A surface Ti atom (bonded to 5 O, and to N of the adsorbate; 0.3 Å below the adsorbate-free surface's top heavy atom) beside the adsorbed product of the step Ta(NMe2)5 → Ta(NMe2)4* + NMe2* on clean anatase-TiO<sub>2</sub>(101) slab (coverage 0.86 per nm²) was studied in PBEsol ΔSCF on r²SCAN+rVV10 geometries (remark: its lab check passed, but had no case like this; its calibration, in a metal, may not carry over; the product may have lower forms; less sure, as electrons probably drifted into a level that the hole pulls down; less sure for a transition metal in a compound), where its Ti 2p3/2 core ionization energy (relative to the vacuum level of the surface with no adsorbate, calibrated using one experimental peak) equals 462.39 eV.
A surface Ti atom (bonded to H and 5 N; 0.1 Å above the adsorbate-free surface's top heavy atom) beside the adsorbed product of the step BH3 → BH2* + H* on clean TiN(100) (coverage 0.86 per nm²) was studied in PBEsol ΔSCF on r²SCAN+rVV10 geometries (remark: its lab check passed, but had no case like this; its calibration, in a metal, may not carry over; the product may have lower forms), where its Ti 2p3/2 BE (vs. E<sub>F</sub>, one-point calibration to experiment) equals 454.84 eV.